Computed values

thallium copper hafnium sulfide TlCuHfS3 in Cmcm by r2SCAN -> highest polar longitudinal frequency 323 cm-1
BaMn2As2 in I4/mmm by r2SCAN and PBEsol+U -> highest polar longitudinal frequency 244 cm-1